| Formula | Symmetry | System | Functional | Result |
|---|---|---|---|---|
| rhombohedral Co2NiCu3Sn6 | R-3 | - | DFT-HSE06 | calculated band-gap energy 0.00 eV |
| hexagonal YHBr2 | P6_3/mmc | +1.2% biaxial strain parallel to (0001) | r2SCAN+D3(BJ) | lowest ω_opt(Γ) (< 0 if imaginary) 18.65 cm-1 |